| crystal | space group | functional | result |
|---|---|---|---|
| ZnSc2GeN4 | I-42m, #121 | PBEsol | shear modulus (Hill average) 48.45 GPa; Young's modulus (Hill average) 131.6 GPa; elastic constant C11 190.2 GPa; elastic constant C12 141.8 GPa; elastic constant C13 131.7 GPa |
| MnPd4Cu | P-1 | MACE-MPA-0 (machine-learned potential) | shear modulus (Hill average) 43.10 GPa; Young's modulus (Hill average) 117.4 GPa; Poisson's ratio (Hill average) 0.362; longitudinal speed of sound in a polycrystal 4.435 km/s; transverse speed of sound in a polycrystal 2.061 km/s; elastic Debye temperature 281.2 K |